Simulation summary

crystal	symmetry	case	method	remark	principal ⁶³Cu hyperfine value (smallest in size) [MHz]	principal ⁶³Cu hyperfine value (middle in size) [MHz]	principal ⁶³Cu hyperfine value (largest in size) [MHz]	core-polarization part of the isotropic ⁶³Cu hyperfine coupling [MHz]
α-Al2O3	R-3c	interstitial Cu, charge +2, spin 1/2, about Ci symmetry, nucleus: Cu with 6 O at 1.93 to 2.06 Å and 2 Al at 2.25 Å, part of the defect and with the most spin	HSE06	transition-metal guests' couplings missed their lab check; much of the isotropic part may be the PAW potential's error; the orbital term is left out, and may be large	32.8	-42.9	-843	-213
cubic diamond (carbon)	-	point defect $\mathrm{Cu_{C}}$, charge -1, spin 1, about C2v symmetry, nucleus: Cu with 8 C at 1.76 to 2.49 Å, part of the defect and with the most spin	HSE06	transition-metal guests' couplings missed their lab check; much of the isotropic part may be the PAW potential's error; the orbital term is left out, and may be large	-18.4	-96.6	-220	-50.7